amorphous oxide of In and Zn in the atomic ratio 1:3, O atom (bonded to 1 In and 3 Zn; 3.80 Å from the defect) at an O vacancy (charge 0; the missing O was bonded to 2 In and 1 Zn; nearest metals Zn at 1.2 Å, In at 1.9 Å, In at 2.1 Å, Zn at 3.2 Å and Zn at 3.4 Å) by HSE06 on r2SCAN geometries (remark: such values missed their lab check; a learned potential made the glass; the sign means little, as η is near 1) -> ¹⁷O NMR quadrupolar coupling parameter C_Q 1.47 MHz
amorphous oxide of In and Ga in the atomic ratio 1:1, O atom (bonded to 2 In and 1 Ga at 1.90 to 2.12 Å), quenched structure 6, no defects by LAK on r2SCAN geometries (remark: such values missed their lab check; a learned potential made the glass) -> ¹⁷O NMR quadrupolar coupling parameter C_Q 4.38 MHz
amorphous phase of In-Ga-Zn-O with 3:2:1 cation stoichiometry, O atom (bonded to 1 In, 2 Ga and 1 Zn at 1.85 to 2.25 Å), quenched structure 4, no defects by r2SCAN with semicore states (remark: such values missed their lab check; a learned potential made the glass) -> ¹⁷O NMR quadrupolar coupling parameter C_Q -2.54 MHz
amorphous oxide of In and Zn in the atomic ratio 2:1, O atom (neighbours In at 2.07 Å (which has 5 O), In at 2.10 Å (5 O), In at 2.13 Å (5 O); 2.63 Å from the defect) at an O vacancy (charge 0; the missing O was bonded to 3 In and 1 Zn; nearest metals In at 1.6 Å, In at 2.1 Å, In at 2.4 Å, Zn at 2.7 Å and In at 3.7 Å) by HSE06 on r2SCAN geometries (remark: such values missed their lab check; a learned potential made the glass; it may ionize in a larger cell) -> ¹⁷O NMR quadrupolar coupling parameter C_Q 4.76 MHz, asymmetry parameter η of the electric field gradient tensor 0.44
amorphous Ga-Zn oxide (Ga:Zn = 5:1), O atom (neighbours Ga at 1.78 Å (which has 4 O), Ga at 1.83 Å (6 O); 3.28 Å from the defect) at an O vacancy holding one H (charge +1; as H on metal; the missing O was bonded to 3 Ga; nearest metals Ga at 1.6 Å, Ga at 1.9 Å, Ga at 3.0 Å, Ga at 3.2 Å and Ga at 3.6 Å) by LAK on r2SCAN geometries (remark: such values missed their lab check; a learned potential made the glass; includes a lasting rearrangement of the glass; the sign means little, as η is near 1) -> ¹⁷O NMR quadrupolar coupling parameter C_Q -3.96 MHz, asymmetry parameter η of the electric field gradient tensor 0.99
amorphous-phase InGaZnO₄, O atom (bonded to 1 In, 1 Ga and 2 Zn; 2.75 Å from the defect) at an O vacancy with one H 2.1 Å away (charge -1; as H on metal; the missing O was bonded to 1 Ga and 2 Zn; the metals nearest to the vacant site are Zn at 1.4 Å, Ga at 1.6 Å, Zn at 2.8 Å, Zn at 3.4 Å and Zn at 3.6 Å) by HSE06 on r2SCAN geometries (remark: such values missed their lab check; a learned potential made the glass; metals trap two of the electrons, and in HSE06 such forms are almost never as stable as charge +1) -> ¹⁷O NMR quadrupolar coupling parameter C_Q -2.34 MHz
amorphous oxide of Ga and Zn in the atomic ratio 2:1, O atom (bonded to 1 Ga and 2 Zn at 1.81 to 1.89 Å), quenched structure 6, no defects by r2SCAN with semicore states (remark: such values missed their lab check; a learned potential made the glass) -> ¹⁷O NMR quadrupolar coupling parameter C_Q 3.81 MHz
amorphous phase of In-Ga-Zn-O with 2:1:2 cation stoichiometry, O atom (bonded to 3 In; 3.08 Å from the defect) at an O vacancy holding two H (charge +2; as one H on metal and a hydroxyl; the missing O was bonded to 3 In and 1 Zn; nearest metals Zn at 1.9 Å, In at 2.1 Å, In at 2.2 Å, Ga at 3.7 Å and In at 3.8 Å) by HSE06 on r2SCAN geometries (remark: such values missed their lab check; a learned potential made the glass; the sign means little, as η is near 1) -> ¹⁷O NMR quadrupolar coupling parameter C_Q -3.82 MHz
amorphous oxide of In and Ga in the atomic ratio 1:5, O atom (bonded to 1 In and 2 Ga at 1.81 to 2.25 Å), quenched structure 8, no defects by r2SCAN with semicore states (remark: such values missed their lab check; a learned potential made the glass) -> ¹⁷O NMR quadrupolar coupling parameter C_Q 5.35 MHz
amorphous oxide of In and Zn in the atomic ratio 1:2, O atom (bonded to 3 In and 1 Zn at 2.04 to 2.40 Å), quenched structure 4, no defects by LAK on r2SCAN geometries (remark: such values missed their lab check; a learned potential made the glass) -> ¹⁷O NMR quadrupolar coupling parameter C_Q 4.28 MHz
amorphous-phase In₂O₃, O atom (of a hydroxyl; neighbours In at 2.17 Å (which has 6 O), In at 2.21 Å (5 O), In at 2.38 Å (6 O); H at 0.971 Å; 0.97 Å from the defect) at interstitial H (charge +1; as a hydroxyl; nearest metals In at 2.7 Å, In at 2.7 Å, In at 2.7 Å, In at 3.2 Å and In at 3.8 Å) by LAK on r2SCAN geometries (remark: such values missed their lab check; a learned potential made the glass; the structure isn't a minimum in HSE06) -> ¹⁷O NMR quadrupolar coupling parameter C_Q -6.52 MHz, asymmetry parameter η of the electric field gradient tensor 0.38
amorphous oxide of In and Ga in the atomic ratio 1:2, O atom (bonded to 1 In and 3 Ga; 2.69 Å from the defect) at an O vacancy holding one H (charge +1; as H on metal; the missing O was bonded to 3 Ga; nearest metals Ga at 1.9 Å, Ga at 2.3 Å, Ga at 2.7 Å, Ga at 2.9 Å and Ga at 2.9 Å) by r2SCAN (remark: such values missed their lab check; a learned potential made the glass) -> ¹⁷O NMR quadrupolar coupling parameter C_Q 3.60 MHz, asymmetry parameter η of the electric field gradient tensor 0.43
amorphous In-Ga oxide (In:Ga = 2:1), O atom (bonded to 3 In and 1 Ga; 3.14 Å from the defect) at two interstitial H from a split H2 (charge 0; as one H on metal and a hydroxyl; the metals nearest to either H are In at 1.8 Å, Ga at 2.6 Å, In at 2.7 Å, In at 2.7 Å and In at 2.8 Å) by LAK on r2SCAN geometries (remark: such values missed their lab check; a learned potential made the glass) -> ¹⁷O NMR quadrupolar coupling parameter C_Q -1.91 MHz
amorphous oxide of In and Ga in the atomic ratio 3:1, O atom (bonded to 2 In and 1 Ga; 2.84 Å from the defect) at an O vacancy (charge +2; the missing O was bonded to 2 In and 1 Ga; nearest metals In at 2.3 Å, Ga at 2.3 Å, In at 2.4 Å, Ga at 3.2 Å and In at 3.4 Å) by r2SCAN (remark: such values missed their lab check; a learned potential made the glass; includes a lasting rearrangement of the glass) -> ¹⁷O NMR quadrupolar coupling parameter C_Q 6.10 MHz, asymmetry parameter η of the electric field gradient tensor 0.34
amorphous oxide of In and Zn in the atomic ratio 5:1, O atom (bonded to 3 In and 1 Zn; 3.84 Å from the defect) at two interstitial H from a split H2 (charge 0; as one H on metal and a hydroxyl; the metals nearest to either H are In at 1.8 Å, Zn at 2.3 Å, Zn at 2.4 Å, In at 2.8 Å and In at 2.8 Å) by LAK on r2SCAN geometries (remark: such values missed their lab check; a learned potential made the glass; the sign means little, as η is near 1) -> ¹⁷O NMR quadrupolar coupling parameter C_Q 4.02 MHz
amorphous phase of In-Ga-Zn-O with 1:4:1 cation stoichiometry, O atom (bonded to 1 In and 2 Ga; 2.92 Å from the defect) at an O vacancy holding two H (charge 0; as two H on metals; the missing O was bonded to 1 In, 1 Ga and 1 Zn; nearest metals Ga at 1.7 Å, Zn at 2.1 Å, In at 2.3 Å, Ga at 3.3 Å and Ga at 3.7 Å) by r2SCAN (remark: such values missed their lab check; a learned potential made the glass) -> ¹⁷O NMR quadrupolar coupling parameter C_Q 6.03 MHz, asymmetry parameter η of the electric field gradient tensor 0.15